DFT results

Task: estimate the DFT-r2SCAN result for NiAg3Au12 in P4/mmm.
Answer: magnitude of the Ni spin magnetic moment with spin-orbit coupling 0.38 Bohr magnetons

Q: What does DFT-r2SCAN give for Li3Pu2Cl8 in P-1?
A: The magnitude of the Pu spin magnetic moment with spin-orbit coupling is 4.93 Bohr magnetons and the total spin moment M_spin with spin–orbit coupling (SOC) is 10.72 μB per formula unit.

Q: What does DFT-r2SCAN give for Th2Mn2Ge2C in C2/m?
A: The magnitude of the Mn spin magnetic moment with spin-orbit coupling is 2.85 Bohr magnetons.

Q: What does DFT-r2SCAN give for GdOs3O9 in P2_1/m?
A: The magnitude of the Gd spin magnetic moment with spin-orbit coupling is 6.84 Bohr magnetons.

Task: estimate the r2SCAN+U result for Ag3UBr2Cl6 in C2/m.
Answer: magnitude of the U spin magnetic moment with spin-orbit coupling 1.05 Bohr magnetons and total spin moment M_spin with spin–orbit coupling (SOC) 0.93 μB per formula unit

Task: estimate the DFT-r2SCAN result for MnPd2Pt in P4/mmm.
Answer: magnitude of the Mn spin magnetic moment with spin-orbit coupling 4.13 Bohr magnetons

Task: estimate the r2SCAN+rVV10 result for Tl3OsCl7 in Cm.
Answer: magnitude of the Os spin magnetic moment with spin-orbit coupling 1.02 Bohr magnetons

Task: estimate the DFT-r2SCAN result for MnRhCuAu in I-4m2.
Answer: magnitude of the Mn spin magnetic moment with spin-orbit coupling 4.00 Bohr magnetons

Q: What does DFT-r2SCAN give for Gd6Ni2Sn in Immm?
A: The magnitude of the Gd spin magnetic moment with spin-orbit coupling is 7.22 Bohr magnetons.

Q: What does DFT-r2SCAN give for CoPt2 in Cm?
A: The magnitude of the Co spin magnetic moment with spin-orbit coupling is 2.26 Bohr magnetons, the magnitude of the Pt spin magnetic moment with spin-orbit coupling is 0.33 Bohr magnetons and the total spin moment M_spin with spin–orbit coupling (SOC) is 2.79 μB per formula unit.

Q: What does DFT-r2SCAN give for Ba2ScNpO6 in C2/m?
A: The magnitude of the Np spin magnetic moment with spin-orbit coupling is 1.67 Bohr magnetons and the total spin moment M_spin with spin–orbit coupling (SOC) is 1.88 μB per formula unit.

Task: estimate the DFT-r2SCAN result for Zr2TiPt in P4/mmm.
Answer: magnitude of the Ti spin magnetic moment with spin-orbit coupling 1.35 Bohr magnetons

Task: estimate the r2SCAN+U result for SrNpHfO6 in P-31c.
Answer: magnitude of the Np spin magnetic moment with spin-orbit coupling 0.97 Bohr magnetons and total spin moment M_spin with spin–orbit coupling (SOC) 0.94 μB per formula unit

Q: What does DFT-r2SCAN give for Tl2TcCl2F4 in C2/m?
A: The magnitude of the Tc spin magnetic moment with spin-orbit coupling is 1.68 Bohr magnetons.

Q: What does DFT-r2SCAN give for Fe2Ni5Ir2 in C2/m?
A: The magnitude of the Fe spin magnetic moment with spin-orbit coupling is 3.09 Bohr magnetons, the magnitude of the Ni spin magnetic moment with spin-orbit coupling is 0.83 Bohr magnetons, the magnitude of the Ir spin magnetic moment with spin-orbit coupling is 0.42 Bohr magnetons and the total spin moment M_spin with spin–orbit coupling (SOC) is 10.70 μB per formula unit.

Task: estimate the DFT-r2SCAN result for Fe4Pd15Te in P4/mmm.
Answer: magnitude of the Fe spin magnetic moment with spin-orbit coupling 3.57 Bohr magnetons and total spin moment M_spin with spin–orbit coupling (SOC) 17.87 μB per formula unit

Q: What does DFT-r2SCAN give for CoIrS4 in P2_1/c?
A: The magnitude of the Co spin magnetic moment with spin-orbit coupling is 1.67 Bohr magnetons and the total spin moment M_spin with spin–orbit coupling (SOC) is 1.91 μB per formula unit.

Task: estimate the r2SCAN+rVV10 result for LiCeTe2 in R-3m.
Answer: magnitude of the Ce spin magnetic moment with spin-orbit coupling 1.03 Bohr magnetons

Q: What does r2SCAN+U give for Ac6NpO12 in R-3?
A: The magnitude of the Np spin magnetic moment with spin-orbit coupling is 1.00 Bohr magnetons and the total spin moment M_spin with spin–orbit coupling (SOC) is 0.94 μB per formula unit.

Task: estimate the DFT-r2SCAN result for EuBi2O4At in P4/mmm.
Answer: magnitude of the Eu spin magnetic moment with spin-orbit coupling 6.03 Bohr magnetons

Task: estimate the r2SCAN+rVV10 result for GdTa6Cl18 in R-3.
Answer: magnitude of the Gd spin magnetic moment with spin-orbit coupling 6.92 Bohr magnetons and total spin moment M_spin with spin–orbit coupling (SOC) 7.97 μB per formula unit

Task: estimate the DFT-r2SCAN result for Ni14RhAu in Amm2.
Answer: magnitude of the Rh spin magnetic moment with spin-orbit coupling 0.65 Bohr magnetons and total spin moment M_spin with spin–orbit coupling (SOC) 11.31 μB per formula unit

Task: estimate the r2SCAN+U result for FeAl2SnO6 in P1.
Answer: magnitude of the Fe spin magnetic moment with spin-orbit coupling 3.40 Bohr magnetons

Q: What does DFT-r2SCAN give for ScZr2Sn in P4/mmm?
A: The magnitude of the Zr spin magnetic moment with spin-orbit coupling is 0.22 Bohr magnetons.

Task: estimate the DFT-r2SCAN result for Ti6MnSn2 in P-62m.
Answer: magnitude of the Mn spin magnetic moment with spin-orbit coupling 1.17 Bohr magnetons

Task: estimate the DFT-r2SCAN result for LiPuF6 in R-3.
Answer: magnitude of the Pu spin magnetic moment with spin-orbit coupling 2.49 Bohr magnetons and total spin moment M_spin with spin–orbit coupling (SOC) 2.84 μB per formula unit

Task: estimate the DFT-r2SCAN result for Sc4HfIn5 in P4/mmm.
Answer: magnitude of the Sc spin magnetic moment with spin-orbit coupling 0.42 Bohr magnetons

Q: What does DFT-r2SCAN give for KCoTaS3 in P2_1/m?
A: The magnitude of the Co spin magnetic moment with spin-orbit coupling is 1.46 Bohr magnetons, the magnitude of the Ta spin magnetic moment with spin-orbit coupling is 0.20 Bohr magnetons and the total spin moment M_spin with spin–orbit coupling (SOC) is 1.17 μB per formula unit.

Task: estimate the DFT-r2SCAN result for WFe5Al4 in P4/mmm.
Answer: magnitude of the Fe spin magnetic moment with spin-orbit coupling 2.18 Bohr magnetons

Task: estimate the DFT-r2SCAN result for K3Pu(PO4)2 in P2_1/m.
Answer: magnitude of the Pu spin magnetic moment with spin-orbit coupling 4.30 Bohr magnetons and total spin moment M_spin with spin–orbit coupling (SOC) 4.86 μB per formula unit

Task: estimate the DFT-r2SCAN result for SrPuO4 in C2/m.
Answer: magnitude of the Pu spin magnetic moment with spin-orbit coupling 1.84 Bohr magnetons and total spin moment M_spin with spin–orbit coupling (SOC) 1.93 μB per formula unit

Task: estimate the r2SCAN+rVV10 result for Ta3WSeS7 in R3m.
Answer: magnitude of the Ta spin magnetic moment with spin-orbit coupling 0.19 Bohr magnetons and total spin moment M_spin with spin–orbit coupling (SOC) 1.31 μB per formula unit